Computed values

We ran r2SCAN+rVV10 with HSE06 band edges on thallium bismuth sulfide (10-14) (R-3m)/barium zirconate (100) (Pm-3m) (remark: this method missed its lab check) and found that its band offset CBM(TlBiS₂) − CBM(BaZrO₃) is -2.24 eV.
We ran DFT-r2SCAN on amorphous Zr55Ir37Ni8 (remark: a learned potential made the glass; the density missed its lab check) and found that its mean coordination by solid-angle shells is 12.053 and its mean bond length by solid-angle shells is 2.997 Å.
We ran DFT-r2SCAN on Nb5VIr2 (P-4m2) and found that its iridium electric field gradient (Vzz) is -2.25 ×10²¹ V/m² and its (Vxx − Vyy)/Vzz at the Ir site is 0.98.
When FeIn₂SbO₇ (No. 74) is calculated with r2SCAN + spin-orbit coupling, the Fe orbital moment for magnetization along the b axis is 0.017 μ_B and the Fe orbital moment for magnetization along the c axis is 0.014 μ_B.
We ran DFT-r2SCAN on strontium iron zirconium oxide (Sr₃Fe₂ZrO₉) (No. 164) and found that its quadratic spin-wave dispersion coefficient is 166 meV Å² and its A_exch is 2.9 pJ/m.
We ran DFT-r2SCAN on SrRuTeO₆ (No. 149) and found that its O c-axis RMS displacement at 298 K is 0.098 Å and its u_rms of O perpendicular to c at 298 K is 0.091 Å.
We ran r2SCAN + spin-orbit coupling on vanadium cobalt boride (VCoB) (No. 189) and found that its Co orbital moment for magnetization along the c axis is 0.026 μ_B.
When CaIn2P2 (P63/mmc) is calculated with HSE06 + spin-orbit coupling, the undoped a-axis Seebeck coefficient at 600 K is -479 uV/K, the undoped a-axis Seebeck coefficient at 900 K is -358 uV/K, the thermoelectric power of the undoped crystal parallel to the c axis at 600 K is 485 uV/K and the thermoelectric power of the undoped crystal parallel to the c axis at 900 K is 371 uV/K.
We ran r2SCAN + spin-orbit coupling on manganese zirconium oxide (MnZrO₄) (No. 13) and found that its Mn orbital moment for magnetization along the b axis is -0.018 μ_B and its orbital moment μL of Mn for spins parallel to [−0.10 0 1] is -0.015 μ_B.
We ran DFT-r2SCAN on NaYP2O7 (P21) (at 300 K) and found that its κL,a is 1.5 W/mK, its lattice thermal conductivity along the b axis is 1.3 W/mK and its c-axis phonon thermal conductivity kph is 1.1 W/mK.
We ran r2SCAN with HSE06 band edges on the point defect Si_Al in K₂AlF₅·H₂O (No. 63) (in the growth that favours it most) and found that its E_form (EF at midgap) is 1.28 eV.
We ran r2SCAN+rVV10 on Au-197 Mossbauer data on cesium rubidium gold oxide (CsRb₂AuO₂) (No. 62) and found that its quadrupolar splitting for Au is -6.19 mm/s, its gold electric field gradient (Vzz) is -58.4 ×10²¹ V/m² and its (Vxx − Vyy)/Vzz at the Au site is 0.00.
We ran r2SCAN with HSE06 band edges on the point defect V_O in ilmenite-type lithium niobate (remark: further charges may be stable) and found that its (2+/1+) CTL below the CBM is 1.42 eV and its (1+/0) CTL below the CBM is 1.34 eV.
We ran DFT-r2SCAN on Ir-193 Mossbauer data on Co-Ir compound Co₄Ir (No. 74) and found that its quadrupolar splitting for Ir is 0.77 mm/s, its iridium electric field gradient (Vzz) is 5.01 ×10²¹ V/m² and its (Vxx − Vyy)/Vzz at the Ir site is 0.02.
When the Sc-Co compound ScCo₈ (No. 139) is calculated with r2SCAN + spin-orbit coupling, the Sc orbital moment for magnetization along the c axis is -0.009 μ_B and the mL(Sc) with spins along the a direction is -0.013 μ_B.
When potassium gadolinium magnesium telluride (KGdMgTe₃) (No. 63) is calculated with r2SCAN+rVV10, the average spin moment ms per Gd site including the moments it induces is 7 μ_B.